Computed values

ScPb₂TaO₆ [P4/mbm, No. 127], [100] axis strained by -3%, remaining dimensions unchanged by SevenNet-0 (machine-learned potential) → energy difference ΔE with respect to the unstrained lattice 9.971 meV/atom, uniaxial stress (tension positive) -7.984 GPa